V_O + 2 H near the a-HfO2/a-SiO2 interface, 1.2 angstroms inside the HfO2 (amorphous) from interface 1 by TASK (remark: one site in one model; the same calculation in HSE06 missed its lab check) => thermodynamic transition level ε(+2/0) relative to the valence band maximum of amorphous HfO2 2.80 eV
reaction MoCp2Cl2* → MoCpCl2* + (Cp)* on Mo(110) precovered with 5.7 CH3 per nm², simulation cell of 1.75 nm² in the surface plane by harmonic transition-state theory on optB88-vdW//rev-vdW-DF2 (remark: the same calculation in rev-vdW-DF2 missed its lab check on clean surfaces' barriers; an adsorbed state may be short-lived; no saddle, and the path may rise further; may be too fast, as any rise to the separated fragments isn't counted) => decadic logarithm of the forward rate coefficient in s⁻¹ at 200 °C 7.0, decadic logarithm of the forward rate coefficient in s⁻¹ at 300 °C 8.1, decadic logarithm of the forward rate coefficient in s⁻¹ at 400 °C 9.0
H/Ru(0001) (1 ML, fcc hollow), reacted SiH2(NHtBu)2 (turned into C8H23N2Si (with H from the slab, on Ru)), θ = 0.63 nm⁻² by r2SCAN on r2SCAN+rVV10 geometries (remark: other products may be lower) => adsorbate-modified work function 3.45 eV
a shorted capacitor of wurtzite AlN (0001) between Ru(0001) electrodes, 8 cation planes thick, hcp Ru strained to fit the film, abrupt single-domain model, with 1 N added for each outermost cation at its top interface, polarized away from the top interface, at the interface that the polarization points away from by r2SCAN+rVV10 (remark: not checked against measurements) => interfacial N–Ru contact density (N in the film, Ru in the electrode) 36.0 per nm², closest N(film)···Ru(electrode) contact 1.93 Å, average N–Ru contact length (N in the film, Ru in the electrode) 2.00 Å